Computed values

formula & symmetry & system & theory & remark & theoretical band gap [eV] \\
\hline
CoPt & - & (10-10) film, about 9 Å thick, with Al for the outermost Pt & HSE06 & - & 0.00 \\
orthorhombic Lu$_{2}$TlF$_{7}$ & Cmmm & - & HSE06 & - & 6.61 \\
monoclinic Pd$_{2}$NiTe$_{4}$ & C2/m & - & MS0 & - & 0.00 \\
rhombohedral PtCu$_{6}$ & R-3m & - & optB88-vdW & - & 0.00 \\
monoclinic BeCd$_{4}$Se$_{2}$S$_{3}$ & C2 & - & HSE06 & - & 2.25 \\
TlHfS2F & P21/m & (010) surface, 5.5 Å film & HSE12 & - & 2.26 \\
Bi4STeSe4 & Cm & - & r²SCAN+D3(BJ) & - & 0.59 \\
MgZrSb & P4/nmm & - & HSE12+SOC & - & 0.00 \\
tetragonal Y$_{2}$NBi & P4/nmm & (100)-oriented surface, 9.0 Å film & PBEsol & - & 0.25 \\
Ag$_{2}$BeSe$_{4}$Sn & I-42m & - & MS0 & doubtful: so small a gap may close between the k-points & 0.04 \\
rhombohedral Pt$_{2}$NiSi$_{4}$ & R-3m & (11-20)-oriented surface, 5.7 Å film & HISS & - & 0.00 \\
orthorhombic Mn$_{5}$FeCo$_{6}$ & Cmmm & (010)-oriented surface, 17.9 Å film & HISS & - & 0.00 \\
V2S & P4/nmm & - & rev-vdW-DF2 & - & 0.00 \\
Ti8Si2CN3 & Cm & - & HSEsol & - & 0.00 \\
rhombohedral Sc$_{2}$Zr$_{3}$Zn$_{2}$ & R3m & - & HSE03 & - & 0.00 \\
tetragonal ZrNbO$_{4}$ & I4$_{1}$md & (110)-oriented surface, 9.6 Å film & HSE06 & - & 0.71 \\
DyRu2Si2 & Fmmm & - & PBEsol & - & 0.00 \\
tetragonal Sc$_{2}$MoO$_{6}$ & P4$_{2}$/mnm & (001)-oriented surface, 9.3 Å film & HISS & - & 3.79 \\
monoclinic LaBi$_{3}$In$_{4}$O$_{12}$ & Pm & - & HSE06 & - & 3.97 \\
orthorhombic HfMoN$_{2}$ & Pnma & (100)-oriented surface, 13.6 Å film & HSE06 & - & 0.00 \\
monoclinic Au$_{3}$Ag$_{2}$In & P2/m & (001)-oriented surface, 12.8 Å film & PBEsol & - & 0.00 \\
monoclinic ZnCdSn$_{2}$S$_{2}$Cl$_{4}$ & C2/m & - & MS-B86bl & - & 2.52 \\
orthorhombic Al$_{5}$PAs$_{4}$ & Imm2 & - & HSE06@PBE & - & 2.07 \\
hexagonal CrRu$_{2}$ & P6$_{3}$/mmc & (10-10)-oriented surface, 10.7 Å film & PBEsol & - & 0.00 \\